1. stannite Cu2ZnSiTe4 [I-42m], temperature: 600, bands: hse06, carriers: holes, doping: 19: perturbation theory (r2SCAN) clamped-ion permittivity ε∞ used for AMSET transport calculations 11.2
2. AcZnAsO [R-3m]: HSE calculated E_gap 1.43 eV
3. LuHfOsB2 [P4/mbm]: r²SCAN atomic volume 13.4 Å³/atom
4. ordered NbI2.5Br0.5 [Pmmn, orthorhombic]: r2SCAN+rVV10 atomic volume 35.1 Å³/atom
5. Ta9WGa6C2 [P312, trigonal], (2-1-12) slab: r²SCAN surface energy 2.49 J m⁻²
6. ZnSiO3 [Pbcn, orthorhombic]: r²SCAN density ρ 4.19 g/cm3, E_coh per atom 5.39 eV per atom; vs measured: ZnSiO3 (ilmenite, R-3): density = 5.253 g/cm³ (X-ray density, powder X-ray diffraction)
7. α-Bi2O2(SeO3): r2SCAN+rVV10 (remark: without LO-TO splitting) ω_max(Γ) 817 cm^-1
8. Mn3FeNi6 [C2/m]: r²SCAN density ρ 8.22 g/cm3, energy above the convex hull of competing phases 106 meV atom⁻¹, E_coh per atom 4.35 eV per atom, total density of states (TDOS) at EF 0.56 per eV per atom